francium lithium gadolinium bromide Fr₂LiGdBr₆ [No. 225] | r²SCAN+rVV10 | average Fr Bader charge: 0.86 e | average Li Bader charge: 0.92 e | average Gd Bader charge: 1.99 e | average Br Bader charge: -0.77 e
manganese aluminum germanide MnAl₂Ge [No. 63] | HSE06 | computed energy gap: 0.00 eV
lanthanum rhodium zinc boride LaRh₂Zn₂B [No. 123] | r²SCAN | partial DOS of La 5d states at E_F per eV and La atom: 0.50 | partial DOS of La 4f states at E_F per eV and La atom: 0.053 | partial DOS of Rh 4d states at E_F per eV and Rh atom: 0.22 | partial DOS of Zn 3d states at E_F per eV and Zn atom: 0.007 | partial DOS of B 2p states at E_F per eV and B atom: 0.090
V4Cr [R-3m] | r²SCAN | average chromium spin moment with its induced spin polarisation included: 0.80 μ_B
C₄O₈N₈Cl₄ [No. 14] | r²SCAN+rVV10 | computed energy gap: 1.39 eV
intermetallic LaNi₃Ga₂ [No. 191] | r²SCAN | Re(ε) at 633 nm: -4.0 | imaginary dielectric function ε_2(633 nm): 20
lithium uranium neptunium sulfide Li₃UNp₂S₆ [No. 12] | r²SCAN | formation energy per atom: -1.84 eV atom⁻¹
cesium mercury palladium fluoride Cs₃Hg₂PdF₉ [No. 164] | r²SCAN | density of states effective mass for electrons: 0.46 m_e | N_C (300 K): 7.9e+18 per cm³ | spacing of the two lowest conduction bands in the spin channel of the CBM: 0.27 eV | hole mass: 1.1 m_e | m*_DOS,h: 2.3 m_e | hole effective density of states (Nv) at 300 K: 8.8e+19 per cm³